{"formula": "TaSe2F", "sg": "Imma", "xc": "DFT-PBEsol", "density of states within about 0.2 eV of the Fermi level [states/eV per atom]": 0.207, "shear modulus (Hill average) [GPa]": 35.42, "Young's modulus (Hill average) [GPa]": 92.91, "Poisson's ratio (Hill average)": 0.311, "longitudinal speed of sound in a polycrystal [km/s]": 4.698, "transverse speed of sound in a polycrystal [km/s]": 2.458}
{"formula": "BaZnBiH", "sg": "P3m1", "xc": "DFT (LDA)", "formation energy [eV per atom]": -0.66}
{"formula": "InGaAl2N4", "sg": "I-42m", "case": "under biaxial strain of -2.4% in the (001) plane", "xc": "DFT-r2SCAN", "lowest optical phonon at the zone centre (negative if imaginary) [cm⁻¹]": 181.3}
{"formula": "HfZr5Rh4Cu2", "sg": "I4mm", "case": "under biaxial strain of +4.5% in the (110) plane", "xc": "PET-OMat-S (machine-learned potential)", "lowest optical phonon at the zone centre (negative if imaginary) [cm⁻¹]": 25.42}
{"formula": "ScHfO", "sg": "P4/nmm", "xc": "DFT-r2SCAN", "resistivity times mean free path, ρλ (along c) [10⁻¹⁶ Ω m²]": 12.73}
{"formula": "ZrTiN2", "sg": "P-6", "xc": "PET-MAD-S 1.6 (machine-learned potential)", "formation energy [eV per atom]": -1.64}
{"formula": "monoclinic NiP2", "sg": "C2/c", "case": "+1.5% biaxial strain in the (010) plane", "xc": "PET-OMat-S (machine-learned potential)", "energy relative to the unstrained cell [meV/atom]": 4.967, "mean in-plane stress, positive in tension [GPa]": 3.422}
{"formula": "TaMnIr2", "sg": "I-4m2", "xc": "WC", "remark": "not the ground state", "magnetic moment [μB per atom]": 0.62}
{"formula": "Rb2N2F", "sg": "C2/m", "xc": "DFT-HSE06", "calculated band gap [eV]": 0.00}
{"formula": "AgAuSn", "sg": "I4mm", "xc": "DFT-r2SCAN", "volume [Å³ per atom]": 20.0}
{"formula": "Mg3Zn2HgS6", "sg": "P3m1", "xc": "r2SCAN+rVV10", "formation energy [eV per atom]": -1.21}
{"formula": "LaAuAl", "sg": "Imm2", "case": "cell parameters taken from LaZnAl", "xc": "DFT-r2SCAN", "density of states within about 0.4 eV of the Fermi level [states/eV per atom]": 0.570, "Drude plasma energy (mean over directions) [eV]": 3.094, "resistivity times mean free path, ρλ (mean over directions) [10⁻¹⁶ Ω m²]": 22.65}